DFT results

r²SCAN+rVV10 gives the reaction Ge-S + H2 → Ge-H + H-S of one molecule with one Ge-S bond in amorphous-phase GeS2 (encounter complex before reaction at one typical 2.26 Å bond, first shell of attacked Ge: 4 S, of departing S: 2 Ge, angle at S 82°) (remark: a learned potential made the glass) a distance between the attacked Ge and the leaving S of 2.26 angstrom, a distance between the attacked Ge and the attacking H of the molecule of 3.61 angstrom, a distance of the transferred hydrogen from the incoming molecule's attacking hydrogen of 0.75 angstrom and an interatomic distance between the departing S and the migrating H of 3.12 angstrom.